Calculated properties

Formula	Symmetry	Method	Free-carrier plasma frequency [eV]	Root mean square (RMS) electron velocity on the Fermi surface [×10⁵ m/s]	ρλ [×10⁻¹⁶ Ω m²]	Minimum plasma frequency [eV]	Largest intraband plasma frequency [eV]	ρ × λ (best axis) [×10⁻¹⁶ Ω m²]
YFe$_{12}$B$_{6}$	R$\bar{3}$m	DFT (r2SCAN)	3.17	2.61	15.6	3.09	3.20	14.1
Ac$_{3}$Bi$_{2}$Te	Immm	r2SCAN+rVV10	3.29	6.99	32.6	2.98	3.44	29.7
Y$_{2}$Mg$_{2}$Cu$_{15}$	R$\bar{3}$m	DFT (r2SCAN)	4.95	5.20	11.2	4.91	4.98	11.0
Pt$_{2}$AgAu	R$\bar{3}$m	DFT (r2SCAN)	7.00	8.53	8.72	5.47	7.65	7.23
CaMgSb$_{2}$	Pnma	r2SCAN+rVV10	1.26	4.43	215	0.21	2.02	97.7
Ag8Ga2Al3	C2/m	DFT (r2SCAN)	4.67	7.69	18.9	4.44	5.04	16.8
MgInGe	P-62m	DFT (r2SCAN)	5.20	8.64	16.6	4.31	6.62	10.6
SrAu$_{6}$InSb$_{2}$	Cmcm	DFT (r2SCAN)	3.67	7.48	28.6	2.17	4.96	17.1